First-principles data

Formula	Symmetry	Functional	Remark	Heat of formation [eV atom⁻¹]
ZnCdMgS3	Imm2, #44	MS2	doubtful: it includes the strain energy of another functional's geometry	-1.0
PdRu3Zr2Si3	Amm2, #38	DFT (PBEsol)	-	-0.8
Fe4V3TaP4	Pm, #6	PET-OMat-S (machine-learned potential)	-	-0.8
Ru4Co3NiAl8	I4/mmm	AM05	doubtful: it includes the strain energy of another functional's geometry	-0.7
Au2Sr2Sb	P4/mbm, #127	PET-MAD-S 1.6 (machine-learned potential)	-	-0.9
Bi2NbCaO8	Cmmm, #65	SevenNet-0 (machine-learned potential)	-	-1.8
Zn4Pt2La	P42/mnm, #136	HSE06 hybrid DFT	doubtful: it includes the strain energy of another functional's geometry	-0.8
Sn6AuNi	R-3, #148	DFT (PBEsol)	-	-0.1